Simulation summary

When the (110) facet of CuInSiTe4 (I-4) is calculated with r2SCAN+rVV10, the γ_surf is 0.61 J m-2.

When the (111) surface of MgCrB4 (Pbam) is calculated with GGA-PBEsol, the γ_surf is 2.78 J m-2.